First-principles data

crystal & case & method & remark & shortest bond length Al-O [Å] & longest bond length Al-O [Å] & bond length Al-F [Å] & bond length Al-N (to the adsorbate) [Å] \\
\hline
a-Al2O3 (7.2 F/nm²) & surface Al atom (bonded to 4 O and F, and to N of the adsorbate; 1.7 Å below the adsorbate-free surface's top heavy atom) beside intact adsorbed aniline, surface coverage 0.90 nm⁻² & r2SCAN+rVV10 & one small patch, and a learned potential made the glass; the surface is metastable, as it has a lower form; a bond of the surface opens & 1.83 & 2.13 & 1.83 & 2.03 \\